Simulation summary

* tetragonal V6Ga2C [#139]: DFT-r2SCAN (remark: doubtful: the cell's symmetry or starting geometry may have kept it from a lower structure) lattice parameter along the a axis 5.751 Å
* CoNi7 [Fm-3m]: MVS D(E) averaged from about 0.2 eV below to about 0.2 eV above EF 1.395 states/eV per atom, spin polarization ratio near the Fermi energy -83.86 %, largest local magnetic moment (spin contribution) 1.949 μB
* rhombohedral InGa4Al2N7 [#160]: DFT-HSE06 calculated lowest direct band-gap energy E_dir 2.020 eV
* monoclinic Fe3Si4 [#12], treated as non-magnetic: SCAN D(E) averaged from about 0.4 eV below to about 0.4 eV above EF 0.790 states/eV per atom
* rhombohedral Rb5CuBiAs [#160]: SevenNet-l3i5 (machine-learned potential) enthalpy of formation -0.28 eV/atom
* tetragonal CoNi2Pd [#123], (001)-plane biaxial strain: -2%: WC D(E) averaged from about 0.2 eV below to about 0.2 eV above EF 1.013 states/eV per atom, average electron speed at the Fermi level 3.445 10⁵ m/s, spin polarization ratio near the Fermi energy -64.20 %, largest local magnetic moment (spin contribution) 1.834 μB
* orthorhombic trilead tetraoxide (Pb3O4) [#55], uniaxial strain ∥ [100]: +0.5%: DFT-r2SCAN hole eff. mass (directional harmonic avg.) 0.562 mₑ, strain-induced change in total energy 0.067 meV per atom, uniaxial stress σ (positive in tension) 0.247 GPa
* orthorhombic La3NbO7 [#63], uniaxial strain ∥ [010]: +0.8%: DFT-r2SCAN calculated energy band gap 3.35 eV; vs lab value: unstrained La3NbO7 (phase not stated): band gap 3.9 eV (powder)
* trigonal CdZn2BiSb [#164], (0001)-plane biaxial strain: -1.5%: DFT-HSE06 D(E) averaged from about 0.2 eV below to about 0.2 eV above EF 0.239 states/eV per atom
* monoclinic C14H24N2NiO15P4 [#15], +2% biaxial strain parallel to (001), zero out-of-plane strain: N12-SX calculated energy band gap 4.03 eV
* rhombohedral strontium dibromide (SrBr2) [#166]: HSE06+D3 density 3.616 g/cm3, mean nearest-neighbor separation 3.061 Å, lattice parameter along the a axis 4.586 Å, c-axis lattice parameter 37.43 Å, mean distance d_avg of the 3 nearest atoms from the Br site 3.062 Å; vs lab value: SrBr2 (tetragonal, P4/n): density 4.216 g/cm³ (298 K)
* monoclinic Nb2WAl12 [#8]: TM calculated energy band gap 0.00 eV
* rhombohedral SrAsH [#160], (0001)-plane biaxial strain: +0.75%: DFT-HSE06 volume 22.6 Å³ per atom
* Mg2Y3 [P4/mmm], at 6 GPa: HSE12s calculated energy band gap 0.00 eV
* orthorhombic TaWIrNi5 [#38]: DFT-PBEsol calculated energy band gap 0.00 eV
* δ-uranic oxide: DFT-r2SCAN enthalpy of formation -3.22 eV/atom; vs lab value: formation enthalpy -1209 kJ/mol (δ, 298.15 K)